Computed values

formula; space group; system; theory; remark; result
intermetallic TaNb₂Mo₅; No. 139; -; PET-OMAD-S (machine-learned potential); -; frequency of the lowest Γ-point optical mode (negative values denote imaginary frequencies) 122.8 cm^-1
Mo6N; P-31m; -; PET-MAD-S 1.6 (machine-learned potential); -; frequency of the lowest Γ-point optical mode (negative values denote imaginary frequencies) -25.66 cm^-1
nickel aluminum silicide (NiAl₄Si); No. 123; -; DFT (r2SCAN); -; volume per atom 16.2 Å^3/atom
intermetallic Ti₃ReAu₂; No. 123; -; hybrid DFT (HSE06); -; "polycrystalline transverse sound velocity 2.410 km/s; Debye temperature ΘD from the average sound velocity 315.6 K"
calcium silver phosphide (CaAgP); No. 194; -; PET-OMAD-S (machine-learned potential); -; "isotropic average of the lattice thermal conductivity tensor at 300 K 2.476 W/mK; κL perpendicular to c at 300 K 2.738 W/mK; c-axis κ_lat at 300 K 1.952 W/mK; mean phonon thermal conductivity κph at 300 K, excluding phonon-isotope scattering 2.486 W/mK"
magnesium calcium sulfide (MgCaS₂); No. 166; -; r2SCAN-L; -; volume per atom 19.9 Å^3/atom
cesium gold fluoride (CsAuF₆); No. 166; -0.5% biaxial strain parallel to (0001); DFT (r2SCAN); -; frequency of the lowest Γ-point optical mode (negative values denote imaginary frequencies) -43.66 cm^-1
Ca2AgCuS4; C2/m; -; optB86b-vdW; doubtful: it includes the strain energy of another functional's geometry; E_form -1.21 eV/atom
ordered In₀.₅Ga₀.₅Se; No. 31; -; DFT-PBEsol; doubtful; "⟨ε∞⟩ 13.92; long-wavelength index of refraction (isotropic average) 3.731"
ZrSn₂S₂Se₄; No. 12; P = 1 GPa; HSE06+D3(BJ); -; calculated Eg^dir 1.171 eV
Ga₂Y₂BN₅; No. 44; -; hybrid DFT (HSE06); -; calculated E_gap 1.97 eV
cubic antiperovskite Ca₃AuN; -; uniaxial strain ε = +1.2% along [001]; DFT (r2SCAN); -; "N(E) within ~0.2 eV of EF 0.502 states/eV per atom; E(ε) − E(0) 1.057 meV per atom; applied uniaxial stress (σ > 0 for tension) 1.220 GPa"